First-principles data

amorphous InGaZnO4 (cooled at 3 K/ps), O atom (neighbours Ga at 1.81 Å (which has 4 O), Zn at 1.89 Å (3 O), Zn at 1.97 Å (4 O); 2.97 Å from the defect) at an O vacancy holding one H (charge +1; as H on metal; the missing O was bonded to 2 Ga and 2 Zn; nearest metals Zn at 1.6 Å, Zn at 2.2 Å, Ga at 2.3 Å, Ga at 2.6 Å and Ga at 3.5 Å) | r2SCAN ΔSCF (remark: not checked against measurements; a learned potential made the glass; without the cell's charged background, about 0.2 eV higher per unit of positive charge) | ΔE_B(O 1s) with respect to the pristine-film O average: -0.54 eV